When ScHf3 (P63/mmc) is calculated with G₀W₀@r2SCAN, the τe at 2 eV (G₀W₀) is 4.6 fs, the electron inelastic mean free path λ at 2 eV in the G0W0 approximation is 1.2 nm, the electron inelastic mean free path λ at 5 eV in the G0W0 approximation is 0.3 nm, the quasihole lifetime at 2 eV from one-shot GW is 2.5 fs and the G0W0 hole inelastic mean free path at 2 eV is 0.9 nm.
When Hf₂CoAl₈ (P4/mmm, No. 123) is calculated with G₀W₀@r2SCAN, the τe at 2 eV (G₀W₀) is 9.0 fs, the electron inelastic mean free path λ at 2 eV in the G0W0 approximation is 4.3 nm, the electron inelastic mean free path λ at 5 eV in the G0W0 approximation is 1.1 nm, the quasihole lifetime at 2 eV from one-shot GW is 8.3 fs and the G0W0 hole inelastic mean free path at 2 eV is 2.6 nm.
We ran G₀W₀@r2SCAN on Mg4Hg3Ga (P4/mmm) and found that its τe at 2 eV (G₀W₀) is 12.8 fs, its electron inelastic mean free path λ at 2 eV in the G0W0 approximation is 19.4 nm, its electron inelastic mean free path λ at 5 eV in the G0W0 approximation is 3.4 nm, its quasihole lifetime at 2 eV from one-shot GW is 8.6 fs and its G0W0 hole inelastic mean free path at 2 eV is 10.9 nm.
When KPb₄Se₅ (C2/m, No. 12) is calculated with G₀W₀@r2SCAN, the τe at 2 eV (G₀W₀) is 12.3 fs, the electron inelastic mean free path λ at 2 eV in the G0W0 approximation is 5.7 nm, the electron inelastic mean free path λ at 5 eV in the G0W0 approximation is 1.07 nm, the quasihole lifetime at 2 eV from one-shot GW is 1.8 fs and the G0W0 hole inelastic mean free path at 2 eV is 0.6 nm.
When MgPdZn2 (Fm-3m) is calculated with G₀W₀@r2SCAN, the τe at 2 eV (G₀W₀) is 15.9 fs, the electron inelastic mean free path λ at 2 eV in the G0W0 approximation is 15.3 nm, the electron inelastic mean free path λ at 5 eV in the G0W0 approximation is 3.5 nm, the quasihole lifetime at 2 eV from one-shot GW is 10.5 fs and the G0W0 hole inelastic mean free path at 2 eV is 6.4 nm.
When β-TiCu₃ is calculated with G₀W₀@r2SCAN, the τe at 2 eV (G₀W₀) is 2.75 fs, the electron inelastic mean free path λ at 2 eV in the G0W0 approximation is 0.8 nm, the electron inelastic mean free path λ at 5 eV in the G0W0 approximation is 0.7 nm, the quasihole lifetime at 2 eV from one-shot GW is 9.5 fs and the G0W0 hole inelastic mean free path at 2 eV is 2.0 nm.
When Pt5Ge (C2/m) (start: r²SCAN) is calculated with G₀W₀@r2SCAN, the τe at 2 eV (G₀W₀) is 7.2 fs, the electron inelastic mean free path λ at 2 eV in the G0W0 approximation is 5.2 nm, the quasihole lifetime at 2 eV from one-shot GW is 4.0 fs, the G0W0 hole inelastic mean free path at 2 eV is 0.9 nm and the electron inelastic mean free path λ at 5 eV in the G0W0 approximation is 2.1 nm.
When LaRu₂Al₁₀ (Cmcm, No. 63) is calculated with G₀W₀@r2SCAN, the τe at 2 eV (G₀W₀) is 13.8 fs, the electron inelastic mean free path λ at 2 eV in the G0W0 approximation is 3.6 nm, the electron inelastic mean free path λ at 5 eV in the G0W0 approximation is 0.8 nm, the quasihole lifetime at 2 eV from one-shot GW is 9.6 fs and the G0W0 hole inelastic mean free path at 2 eV is 2.11 nm.
When Rh₃Tl₂S₂ (R3̄m, No. 166) is calculated with G₀W₀@r2SCAN, the τe at 2 eV (G₀W₀) is 4.4 fs, the electron inelastic mean free path λ at 2 eV in the G0W0 approximation is 2.2 nm, the electron inelastic mean free path λ at 5 eV in the G0W0 approximation is 1.35 nm, the quasihole lifetime at 2 eV from one-shot GW is 2.4 fs and the G0W0 hole inelastic mean free path at 2 eV is 0.5 nm.
We ran G₀W₀@r2SCAN on Th5As4Te (C2/m) and found that its τe at 2 eV (G₀W₀) is 5.8 fs, its electron inelastic mean free path λ at 2 eV in the G0W0 approximation is 0.4 nm, its electron inelastic mean free path λ at 5 eV in the G0W0 approximation is 0.3 nm, its quasihole lifetime at 2 eV from one-shot GW is 9.4 fs and its G0W0 hole inelastic mean free path at 2 eV is 3.0 nm.
We ran G₀W₀@r2SCAN on Li₆TlIn₃ (P2₁/m, No. 11) and found that its τe at 2 eV (G₀W₀) is 7.5 fs, its electron inelastic mean free path λ at 2 eV in the G0W0 approximation is 5.4 nm, its electron inelastic mean free path λ at 5 eV in the G0W0 approximation is 1.3 nm, its quasihole lifetime at 2 eV from one-shot GW is 4.7 fs and its G0W0 hole inelastic mean free path at 2 eV is 2.4 nm.
When Rh₃InPbS₂ (R3̄m, No. 166) is calculated with G₀W₀@r2SCAN, the τe at 2 eV (G₀W₀) is 7.8 fs, the electron inelastic mean free path λ at 2 eV in the G0W0 approximation is 4.9 nm, the electron inelastic mean free path λ at 5 eV in the G0W0 approximation is 1.1 nm, the quasihole lifetime at 2 eV from one-shot GW is 6.1 fs and the G0W0 hole inelastic mean free path at 2 eV is 1.21 nm.
We ran G₀W₀@r2SCAN on Ta₂N (P3̄1m, No. 162) and found that its τe at 2 eV (G₀W₀) is 8.1 fs, its electron inelastic mean free path λ at 2 eV in the G0W0 approximation is 3.2 nm, its electron inelastic mean free path λ at 5 eV in the G0W0 approximation is 0.5 nm, its quasihole lifetime at 2 eV from one-shot GW is 9.5 fs and its G0W0 hole inelastic mean free path at 2 eV is 2.1 nm.
We ran G₀W₀@r2SCAN on Au₃Tl₂Te₂ (I2₁3, No. 199) and found that its τe at 2 eV (G₀W₀) is 6.1 fs, its electron inelastic mean free path λ at 2 eV in the G0W0 approximation is 2.2 nm, its electron inelastic mean free path λ at 5 eV in the G0W0 approximation is 1.2 nm, its quasihole lifetime at 2 eV from one-shot GW is 21.2 fs and its G0W0 hole inelastic mean free path at 2 eV is 5.8 nm.
When ZrTi2N (P63/mmc) is calculated with G₀W₀@r2SCAN, the τe at 2 eV (G₀W₀) is 4.0 fs, the electron inelastic mean free path λ at 2 eV in the G0W0 approximation is 1.0 nm, the electron inelastic mean free path λ at 5 eV in the G0W0 approximation is 0.3 nm, the quasihole lifetime at 2 eV from one-shot GW is 2.5 fs and the G0W0 hole inelastic mean free path at 2 eV is 0.6 nm.
We ran G₀W₀@r2SCAN on CaAg₆Ge₂ (P4/mmm, No. 123) and found that its τe at 2 eV (G₀W₀) is 11.5 fs, its electron inelastic mean free path λ at 2 eV in the G0W0 approximation is 8.2 nm, its electron inelastic mean free path λ at 5 eV in the G0W0 approximation is 1.6 nm, its quasihole lifetime at 2 eV from one-shot GW is 7.3 fs and its G0W0 hole inelastic mean free path at 2 eV is 4.4 nm.